Calculated properties

Crystal & Space group & Theory & Shear modulus (VRH average) [GPa] & Young's modulus E in the Hill approximation [GPa] \\
\hline
MgCd2HgS4 & Cm & MACE-MPA-0+D3(BJ) (machine-learned potential) & 13.89 & 38.57 \\